DFT results

LiLa2NTe2 in Ibam by PBE => calculated band-gap energy 1.35 eV
ScAuAl in Pnma, no. 62, spin-unpolarized by r2SCAN => compression modulus 115 GPa
V₄Os₃Si in Im3̄m, no. 229 by r2SCAN => shear modulus of elasticity 117 GPa, elastic modulus 301 GPa
matlockite-type BaClF in P4/nmm by r2SCAN => calculated smallest valence-to-conduction band separation at the same k-point 5.95 eV